First-principles data

rhombohedral C3 Pt2 Ti5 (R-3m) by r2SCAN meta-GGA => wavelength (dip in reflectance) 430 nm, reflectance (dip in reflectance) 44 %
cubic La1 Pd1 Pt4 (F-43m) by r2SCAN meta-GGA => states at the Fermi level per eV per atom of its element (La 5d) 0.38, states at the Fermi level per eV per atom of its element (La 4f) 0.024, states at the Fermi level per eV per atom of its element (Pd 4d) 0.18, states at the Fermi level per eV per atom of its element (Pt 5d) 0.34